{"formula": "P63/mmc Zr(0001) on Pbcn MgNb2O6(100)", "xc": "r²SCAN+rVV10", "remark": "this method failed a lab check: work of separation", "work of separation [J/m²]": 3.50}
{"formula": "monoclinic Nb2Se(100)/α-Ti3SiC2(0001) interface", "xc": "r²SCAN+rVV10", "work of separation [J/m²]": 3.01, "shortest distance across [Å]": 2.47, "contact potential [eV]": -0.82}
{"formula": "hexagonal MoSe2(0001)/orthorhombic Ba2ZnSb2(011) interface", "xc": "r²SCAN+rVV10", "work of separation [J/m²]": 0.38, "shortest distance across [Å]": 3.01, "interface dipole [eV]": 0.71}
{"formula": "orthorhombic CuTe(001)/tetragonal PdHg(101) interface", "xc": "r²SCAN+rVV10", "work of separation [J/m²]": 0.66, "shortest distance across [Å]": 2.81, "contact potential [eV]": -0.28}
{"formula": "Pm-3m MgAg(111) on P63mc CdS(10-10)", "xc": "r²SCAN+rVV10", "remark": "this method failed a lab check: work of separation", "work of separation [J/m²]": 1.18}
{"formula": "orthorhombic HfSi2(010)/tetragonal Ba2SnO4(001) interface", "xc": "r²SCAN+rVV10", "remark": "this method failed a lab check: work of separation", "work of separation [J/m²]": 1.18}
{"formula": "rhombohedral HgIn(01-12)/zinc-blende BN(100) interface", "xc": "r²SCAN+rVV10", "remark": "this method failed a lab check: work of separation", "work of separation [J/m²]": 0.95}
{"formula": "Pt(001)/Zr-terminated orthorhombic perovskite-structured SrZrO3(010) interface", "xc": "r²SCAN+rVV10", "remark": "this method failed a lab check: a work of adhesion's change between two substrates", "work of separation [J/m²]": 1.70, "work of adhesion (at most twice the metal's surface energy) [J/m²]": 1.70, "contact angle [degrees]": 109}
{"formula": "defect chalcopyrite ZnIn2Se4(001)/tetragonal SrTiN2(001) interface", "xc": "r²SCAN+rVV10", "work of separation [J/m²]": 1.14, "shortest distance across [Å]": 2.11, "interface dipole [eV]": 1.98}
{"formula": "trigonal MgBr2(0001)/β-ZrMo2O8(20-1) interface", "xc": "r²SCAN+rVV10", "work of separation [J/m²]": 0.18, "shortest distance across [Å]": 3.04, "interface dipole [eV]": -0.05}
{"formula": "Cu3Au-type VIr3(111)/hexagonal ZrNi3(0001) interface", "xc": "r²SCAN+rVV10", "work of separation [J/m²]": 5.47, "shortest distance across [Å]": 2.61, "contact potential [eV]": 0.85}
{"formula": "CoAl(110) on ZrC(001) (rock salt structure)", "xc": "r²SCAN+rVV10", "work of separation [J/m²]": 2.61, "work of adhesion (at most twice the metal's surface energy) [J/m²]": 2.61, "contact angle [degrees]": 91, "spacing [Å]": 2.11}